r2SCAN run on Ag1 Ca1 Mg4 (Pmma, No. 51) finished: Ca 3d projected DOS at the Fermi level (states/eV per Ca atom) = 0.68, Ag 4d projected DOS at the Fermi level (states/eV per Ag atom) = 0.022
r2SCAN run on SmPdP (P63/mmc) finished: Sm 5d projected DOS at the Fermi level (states/eV per Sm atom) = 0.59, Pd 4d projected DOS at the Fermi level (states/eV per Pd atom) = 0.086, P 3p projected DOS at the Fermi level (states/eV per P atom) = 0.11
r2SCAN run on Al1 Ga5 Zn1 (P4/mmm, No. 123) finished: Zn 3d projected DOS at the Fermi level (states/eV per Zn atom) = 0.012, Ga 4s projected DOS at the Fermi level (states/eV per Ga atom) = 0.11, Ga 4p projected DOS at the Fermi level (states/eV per Ga atom) = 0.27, Al 3p projected DOS at the Fermi level (states/eV per Al atom) = 0.19
r2SCAN run on TiWN2 (P4/mmm) finished: Ti 3d projected DOS at the Fermi level (states/eV per Ti atom) = 0.72, W 5d projected DOS at the Fermi level (states/eV per W atom) = 0.94, N 2p projected DOS at the Fermi level (states/eV per N atom) = 0.14
r2SCAN run on Ag3 Bi4 O12 (Im-3, No. 204) finished: Ag 4d projected DOS at the Fermi level (states/eV per Ag atom) = 0.25, Bi 6s projected DOS at the Fermi level (states/eV per Bi atom) = 0.17, Bi 6p projected DOS at the Fermi level (states/eV per Bi atom) = 0.053, O 2p projected DOS at the Fermi level (states/eV per O atom) = 0.22
r2SCAN run on Al9 Ca1 Y2 (R-3m, No. 166) finished: Ca 3d projected DOS at the Fermi level (states/eV per Ca atom) = 0.25, Y 4d projected DOS at the Fermi level (states/eV per Y atom) = 0.56, Al 3p projected DOS at the Fermi level (states/eV per Al atom) = 0.22
r2SCAN run on Ca3 Pd2 Si4 (C2/m, No. 12) finished: Ca 3d projected DOS at the Fermi level (states/eV per Ca atom) = 0.38, Pd 4d projected DOS at the Fermi level (states/eV per Pd atom) = 0.30, Si 3p projected DOS at the Fermi level (states/eV per Si atom) = 0.51
r2SCAN run on Fe7Ni5 (Cmmm) finished: Fe 3d projected DOS at the Fermi level (states/eV per Fe atom) = 0.58, Ni 3d projected DOS at the Fermi level (states/eV per Ni atom) = 0.59